Computed values

reaction Ti(CH3CH(CH3)O)N* + H* → TiN* + CH3CH(CH3)OH* on N/Ti-terminated TiN(100) / rev-vdW-DF2 (remark: the saddle is only one stage's, and another may be higher; DFT didn't follow the whole path) / dTS(Ti-O), breaking bond: 3.58 Å / d(O–H) at the transition state for the incipient bond: 0.97 Å / transition-state imaginary-mode wavenumber with immobile slab atoms, sign dropped: 85 cm^-1 / net atomic Bader charges summed over the adsorbate in the transition state: -0.19 e / E_ZPE(TS) − E_ZPE(IS): 0.13 eV
reaction Ti(CH3C(CH3)O)* → Ti* + CH3C(CH3)O* on Al-terminated γ-TiAl(110) / rev-vdW-DF2 / dTS(Ti-O), breaking bond: 3.67 Å / transition-state imaginary-mode wavenumber with immobile slab atoms, sign dropped: 60 cm^-1 / net atomic Bader charges summed over the adsorbate in the transition state: -1.02 e / E_ZPE(TS) − E_ZPE(IS): -0.03 eV
reaction Ti(CH3CH(CH3)O)2* → Ti(CH3CH(CH3)O)* + CH3CH(CH3)O* on Si-terminated C49-TiSi2(021) (axes a < c < b) / rev-vdW-DF2 / dTS(Ti-O), breaking bond: 2.75 Å / transition-state imaginary-mode wavenumber with immobile slab atoms, sign dropped: 42 cm^-1 / net atomic Bader charges summed over the adsorbate in the transition state: 0.10 e / E_ZPE(TS) − E_ZPE(IS): -0.02 eV